First-principles data

| crystal | symmetry | case | method | remark | result |
|---|---|---|---|---|---|
| Ga$_{4}$GeSb$_{2}$Te | No. 82 | temperature: 300 | Boltzmann equation in the hybrid HSE06 | - | Tr(κ$_{ph}$)/3 at 300 K at the HSE06 level 12.7 W/(m K); lowest directional lattice thermal conductivity at 300 K from the Boltzmann transport equation with HSE06 11.19 W/(m K); κ$_{ph}$ anisotropy ratio (max/min, 300 K, HSE06-BTE) 1.20; mean relative phonon linewidth at 300 K (BTE, HSE06) 0.70 %; coherence fraction κ$_{C}$/κ$_{L}$ at 300 K (HSE06, BTE) 1.00 % |
| V$_{2}$ScO$_{6}$ | No. 4 | temperature: 300 | Boltzmann equation in the hybrid HSE06 | without scattering by spins | Tr(κ$_{ph}$)/3 at 300 K at the HSE06 level 3.19 W/(m K); lowest directional lattice thermal conductivity at 300 K from the Boltzmann transport equation with HSE06 2.59 W/(m K); κ$_{ph}$ anisotropy ratio (max/min, 300 K, HSE06-BTE) 1.56 |
| Mg3In2S6 | C2/m | temperature: 300 | Boltzmann equation in the hybrid HSE06 | - | Tr(κ$_{ph}$)/3 at 300 K at the HSE06 level 1.6 W/(m K); lowest directional lattice thermal conductivity at 300 K from the Boltzmann transport equation with HSE06 1.35 W/(m K); κ$_{ph}$ anisotropy ratio (max/min, 300 K, HSE06-BTE) 1.42; mean relative phonon linewidth at 300 K (BTE, HSE06) 5.97 %; coherence fraction κ$_{C}$/κ$_{L}$ at 300 K (HSE06, BTE) 23.93 % |
| Y2CTe | R-3m | temperature: 300 | Boltzmann equation in the hybrid HSE06 | without scattering by electrons; metallic, and in good metals electrons carry most of the heat; the lattice part leaves out scattering by electrons, so may be too high | Tr(κ$_{ph}$)/3 at 300 K at the HSE06 level 5.95 W/(m K); lowest directional lattice thermal conductivity at 300 K from the Boltzmann transport equation with HSE06 5.33 W/(m K); κ$_{ph}$ anisotropy ratio (max/min, 300 K, HSE06-BTE) 1.35 |